Computed values

amorphous HfO2 with 6.7 OH per nm², carrying the product of Mo(CO)6 → Mo(CO)5* + CO, reaction Mo(CO)5* + H2 → Mo(CO)4(H2)* + CO, 1.19 nm² cell, gas at 10 Pa; transition-state theory on r2SCAN+rVV10 (remark: not checked against measurements; one patch of a glass that a learned potential made; the ligand could probably leave far faster unaided); Arrhenius activation energy of the reaction from the adsorbed state (250 °C): 1.20 eV; log10 of the prefactor of the reaction from the adsorbed state in s⁻¹ (250 °C): 15.4; log10 of the rate constant of the reaction from the adsorbed state in s⁻¹ (250 °C): 3.9; log10 of the reverse rate constant in s⁻¹ (250 °C): 11.3; log10 of the reaction probability per collision (250 °C): -9.5
amorphous SiO2 with 4.1×10¹⁴ OH/cm², reaction OH* + Si(OH)(OtBu)3 → C12H27O4Si* + H2O (Si(OH)(OtBu)3 = tris(tert-butoxy)(hydroxy)silane) at a full inhibitor layer of (dimethylamino)trimethylsilane (bound by SiMe3(NMe2) + H* → SiC3H9* + C2H7N; 2.8 per nm²), less one molecule per cell,, 10 Pa gas pressure, 1.45 nm² cell; transition-state theory on ωB97M-V//r2SCAN+rVV10 (remark: not checked against measurements; one patch of a glass that a learned potential made; the slab has a lower form; with estimated vibrations); Arrhenius activation energy of the reaction from the adsorbed state (250 °C): 1.46 eV; log10 of the rate constant of the reaction from the adsorbed state in s⁻¹ (250 °C): -1.6; log10 of the reverse rate constant in s⁻¹ (250 °C): 5.6; Arrhenius activation energy of desorption of the gaseous product (250 °C): 0.30 eV; log10 of the rate constant of desorption of the gaseous product in s⁻¹ (250 °C): 9.2; log10 of the reaction probability per collision (250 °C): -12.4
bare W(110), reaction HfCl4 → HfCl3* + Cl* at a full inhibitor layer of (tert-butyl)(dimethylamino)dimethylsilane (bound by SiMe2(tBu)(NMe2) → SiC8H20N* + ½ H2; 2.0 per nm²), less one molecule per cell,, 1.48 nm² cell, gas at 10 Pa; transition-state theory on r2SCAN+rVV10 (remark: not checked against measurements; with estimated vibrations); Arrhenius activation energy of the reaction from the adsorbed state (250 °C): 0.48 eV; log10 of the prefactor of the reaction from the adsorbed state in s⁻¹ (250 °C): 13.1; log10 of the rate constant of the reaction from the adsorbed state in s⁻¹ (250 °C): 8.5; log10 of the reverse rate constant in s⁻¹ (250 °C): 11.6; log10 of the forward rate per site in s⁻¹, ignoring the reverse reaction (250 °C): 4.1
Ru(0001) with a (2×2) overlayer of 0.25 ML O in hcp hollow sites, reaction [C4H9S]* + MoO2Cl2 → Cl* + [C4H9S]MoO2Cl at a full inhibitor layer of butanethiol (bound by BuSH → C4H9S* + ½ H2; 5.7 per nm²), 10 Pa gas pressure, 1.76 nm² cell; transition-state theory on r2SCAN+rVV10 (remark: not checked against measurements; from a constrained structure, not a true saddle; the top may be a constrained point on the way into the layer; with estimated vibrations); Arrhenius activation energy of the reaction from the adsorbed state (400 °C): 2.11 eV; log10 of the prefactor of the reaction from the adsorbed state in s⁻¹ (400 °C): 12.8; log10 of the rate constant of the reaction from the adsorbed state in s⁻¹ (400 °C): -2.9; log10 of the reverse rate constant in s⁻¹ (400 °C): 6.5; log10 of the reaction probability per collision (400 °C): -15.9